Simulation summary

Q: What does PBE0-D3(BJ) give for the gas-phase reaction InH2Et → InH2 + Et?
A: The In-C distance to the leaving ligand in the reactant is 2.166 Å, the total Wiberg-Mayer bond order to the leaving ligand is 0.87, the relaxed force constant of the bond that breaks is 184 N/m, the Bader charge on the leaving ligand in the reactant is -0.37 e and the electronic dissociation energy to unrelaxed fragments is 284 kJ/mol.